DFT results

* diamond-cubic Ge in Fd-3m, Bi on Ge's site next to a vacancy of Ge, at the measured lattice, charge -2, spin 1/2, about Cs symmetry, nucleus: Ge with 4 Ge at 2.45 to 2.46 Å, 4.26 Å from the atom with the most spin, mean of 2 alike: HSE (remark: probably depends on the cell's size; sensitive to the k-mesh; the isotropic part lacks core polarization) isotropic ⁷³Ge hyperfine constant -3.92 MHz, ⁷³Ge anisotropic hf coupling A_aniso (A∥ = A_iso + 2A_aniso) -1.11 MHz